* ordered ZnSe0.4Te0.6 (No. 44): r2SCAN V/N 26.1 Å³/atom
* SnAu2SbBi2 (No. 8): MACE-MPA-0 (machine-learned potential) V/N 28.1 Å³/atom